DFT results

[HSE06] Zn2PbO4 in Fd-3m: lowest optical phonon at the zone centre (negative if imaginary) = 102.7 cm⁻¹
[r²SCAN] MgB2GeN4 in I-42m, uniaxial [100] strain of -1.2%: lowest optical phonon at the zone centre (negative if imaginary) = 323.2 cm⁻¹, mean electronic relative permittivity = 5.027, long-wavelength refractive index (mean over directions) = 2.242
[PET-MAD-S 1.6+D3(BJ) (machine-learned potential)] CaAlAsO in P63mc: lowest optical phonon at the zone centre (negative if imaginary) = 84.35 cm⁻¹, mean lattice thermal conductivity at 300 K = 9.785 W/(m K), lattice thermal conductivity across the c axis at 300 K = 11.02 W/(m K), lattice thermal conductivity along the c axis at 300 K = 7.314 W/(m K), mean lattice thermal conductivity at 300 K with a single isotope of each element = 9.859 W/(m K)
[PBEsol] Sr2CN2Cl2 in C2/m: lowest optical phonon at the zone centre (negative if imaginary) = 89.15 cm⁻¹, mean lattice thermal conductivity at 300 K = 4.054 W/(m K), mean lattice thermal conductivity at 300 K with a single isotope of each element = 4.088 W/(m K)
[r2SCAN+D3(BJ)] WMo2S4Te2 in Cm, uniaxial [010] strain of +1%: lowest optical phonon at the zone centre (negative if imaginary) = 90.43 cm⁻¹
[MACE-MPA-0 (machine-learned potential)] Sr2AuAs in Fm-3m, at the lattice parameters of Ca2AuAs: lowest optical phonon at the zone centre (negative if imaginary) = 94.57 cm⁻¹
[PBEsol] IrCu2 in C2/m: lowest optical phonon at the zone centre (negative if imaginary) = 87.75 cm⁻¹
[r²SCAN] ordered Cd0.75Hg0.25S0.5Te0.5 in R3m: lowest optical phonon at the zone centre (negative if imaginary) = 18.00 cm⁻¹
[PBEsol] LaYCu2 in P4/mmm: lowest optical phonon at the zone centre (negative if imaginary) = 68.71 cm⁻¹
[r²SCAN] BaSr5Mg2Ag4 in I4/mmm: lowest optical phonon at the zone centre (negative if imaginary) = 39.79 cm⁻¹
[PBEsol] Mg4MnSe2Te3 in Imm2 (remark: not the ground state): lowest optical phonon at the zone centre (negative if imaginary) = 34.99 cm⁻¹
[r²SCAN] AgPbF6 in P-1, at the lattice parameters of AgSnF6: lowest optical phonon at the zone centre (negative if imaginary) = 82.47 cm⁻¹
[PBEsol] Ti2Co in I4/mmm, at 8 GPa: lowest optical phonon at the zone centre (negative if imaginary) = 204.5 cm⁻¹
[PBEsol] Al3NP2 in P3m1: lowest optical phonon at the zone centre (negative if imaginary) = 86.74 cm⁻¹
[HSE06] Rh2CuAl in P4mm: lowest optical phonon at the zone centre (negative if imaginary) = 143.1 cm⁻¹
[PBEsol] ordered Mg0.2Hg0.8Se0.4Te0.6 in R3m: lowest optical phonon at the zone centre (negative if imaginary) = 15.16 cm⁻¹
[rVV10] ordered Sn0.75Ge0.25S0.5Se1.5 in P3m1: lowest optical phonon at the zone centre (negative if imaginary) = 15.87 cm⁻¹
[PET-OMAD-S (machine-learned potential)] Pb3CdS2Se2 in R3m, uniaxial [11-20] strain of -1.5%: lowest optical phonon at the zone centre (negative if imaginary) = 39.30 cm⁻¹
[r²SCAN] SrIn2I4 in C2/m: lowest optical phonon at the zone centre (negative if imaginary) = 24.93 cm⁻¹, mean electronic relative permittivity = 4.604, long-wavelength refractive index (mean over directions) = 2.146
[r²SCAN] MoSi2C3 in P3m1: lowest optical phonon at the zone centre (negative if imaginary) = 131.4 cm⁻¹
[vdW-DF3-opt1] YScCuAg in F-43m: lowest optical phonon at the zone centre (negative if imaginary) = 72.57 cm⁻¹
[PBEsol] SrScPd2Al in I-4m2: lowest optical phonon at the zone centre (negative if imaginary) = 104.8 cm⁻¹, resistivity from phonons at 300 K (in the basal plane) = 25.88 μΩ cm, resistivity from phonons at 300 K (along c) = 31.20 μΩ cm, electron-phonon coupling constant λ = 0.324, electrons' mean free path at 300 K = 6.391 nm
[PBEsol] ordered KTa0.5Nb0.5O3 in Imm2, -1% (010) biaxial strain: lowest optical phonon at the zone centre (negative if imaginary) = -141.4 cm⁻¹, long-wavelength refractive index (mean over directions) = 2.429 [experimental value: KTa0.5Nb0.5O3 (alloy): refractive index = 2.275 (film, at 488 nm)]
[r²SCAN] BAl4As4Sb in I-4m2, +4.5% shear deformation between [100] and [001]: lowest optical phonon at the zone centre (negative if imaginary) = 61.65 cm⁻¹